First-principles data

## amorphous SiO2 surface bearing 4.1 OH groups per nm², reaction O-H* + HfCp(NMe2)3 → O-Hf(C5H5)(NMe2)2* + HNMe2 (HfCp(NMe2)3 = (cyclopentadienyl)tris(dimethylamido)hafnium) at a full inhibitor layer of methanesulfonic acid (bound by MeSO3H + OH* → CH3SO3* + H2O; 3.4 per nm²), cell footprint 1.45 nm², gas pressure set to 10 Pa
transition-state theory on optB88-vdW//r2SCAN+rVV10 results
remark: not checked against measurements; a spectator ligand has slipped on or left its metal; from a constrained structure, not a true saddle; one patch of a glass that a learned potential made; the slab has a lower form; with estimated vibrations
log10 of the net rate per site in s⁻¹, ignoring competing reactions (150 °C): -21.4
log10 of the net rate per site in s⁻¹, ignoring competing reactions (250 °C): -18.3
log10 of the net rate per site in s⁻¹, ignoring competing reactions (350 °C): -16.2

## the gas-phase ion-pair formation e⁻ + ScCl2I → ScCl2⁺ + I⁻ + e⁻
B2GP-PLYP-D3(BJ)//ωB97X-D3(BJ) results
remark: not checked against measurements
thermochemical threshold energy at 0 K: 8.00 eV

## reaction Mo(CH2CHCH2)Cp(CO)2* → Mo(CH2CCH2)Cp(CO)2* + H* on Mo(321)
optB88-vdW//rev-vdW-DF2 results
remark: the same calculation in rev-vdW-DF2 missed its lab check; the barrier may be too low, as DFT didn't follow the whole path; the barrier may be far too high, as the path may not begin at the reactant's lowest pose
activation barrier from the adsorbed reactant: 0.54 eV
energy of the transition state relative to the gas-phase reactant: -4.64 eV

## Si0.5Ge0.5(001) channel strained to Si with HfO2/SiO2 as gate dielectric, Si atom (bonded to 3 Si at 2.33 to 2.39 Å and 1 Ge at 2.40 Å; 1.7 Å into the Si0.5Ge0.5 from the Si0.5Ge0.5/SiO2 interface at the channel's lower face) in a stack
hybrid DFT (HSE06) results
remark: one small model of the interface; the alloy is an ordered stand-in
intrinsic-atomic-orbital (IAO) charge of Si (ground state): -0.10 e

## alpha-Al2O3, tungsten replacing aluminum, charge state +3, free-carrier scattering neglected, directionally averaged
r2SCAN + T-matrix and Boltzmann transport results
remark: this method missed its lab check on dopants that give free carriers; the defect's scattering is probably a little low
lattice thermal conductivity at 300 K (1e17 defects/cm³): 39.5 W/(m K)
lattice thermal conductivity at 300 K (1e18 defects/cm³): 39.0 W/(m K)
lattice thermal conductivity at 300 K (1e19 defects/cm³): 35.6 W/(m K)
lattice thermal conductivity at 300 K (1e20 defects/cm³): 23.5 W/(m K)
lattice thermal conductivity at 300 K (1e21 defects/cm³): 9.05 W/(m K)

## H2(ads) on Rh(111) with an initial EtCp coverage of 2.5 per nm², in-plane cell area 1.57 nm²
rev-vdW-DF2 results
remark: an adsorbed state may be short-lived; it may split as it lands
net Bader charge on the adsorbate: -0.01 e
work function change on adsorption: 0.03 eV
highest harmonic wavenumber of the adsorbate: 4245 cm-1

## gaseous Pd(hfac)⁺, singlet, cation of: (hexafluoroacetylacetonato)palladium
ωB97M-V//ωB97X-D3(BJ) results
electronic energy of the triplet relative to the singlet: 0.17 eV

## OH⁻-induced splitting of Si(GeH3)(OH)2-GeH3 (SiGe model cluster) at its Si–Ge bond under aqueous conditions, microsolvated by 3 extra waters, 1 mol/L etchant, associative route
r2SCAN-D4/SMD//B3LYP-D4 results
remark: this method missed its lab check; in ωB97M-V/SMD it lies below a neighboring minimum, so is no barrier from that side
Gibbs energy of the second transition state relative to the separated reactants (Si-Ge breaks, 25 °C): -5.1 kJ/mol